Within optB88-vdW//rev-vdW-DF2, the reaction CHCCHC* → 2 CHC* on Ru(0001) (remark: the same calculation in rev-vdW-DF2 missed its lab check) is found to have an activation barrier from the adsorbed reactant of 1.31 eV.

formation of cyclo[CH(SiI)CHCHCHCH]* and I* from cyclo[CH(SiI2)CHCHCHCH]* on the NiSi(111) facet with Ni/Si termination was studied in optB88-vdW//rev-vdW-DF2 (remark: the same calculation in rev-vdW-DF2 missed its lab check), where its activation barrier from the adsorbed reactant equals 0.03 eV.

Within optB88-vdW//rev-vdW-DF2, the cleavage reaction H2O2(a) → 2 OH(a) on the CH3C-covered Rh(111) facet (6.0 CH3C per square nanometre) (slab area 1.01 × 10⁻¹⁴ cm² per cell) (remark: the same calculation in rev-vdW-DF2 missed its lab check on clean surfaces' barriers) is found to have an activation barrier from the adsorbed reactant of 0.10 eV and a reverse activation barrier from the separately adsorbed products of 2.53 eV.

Within RPBE//rev-vdW-DF2, the elementary step MoO2(NH2)Cl* → MoO2(NH)Cl* + H* on β-Mo2N(001) (Mo/N termination) is found to have an activation barrier from the adsorbed reactant of 1.61 eV.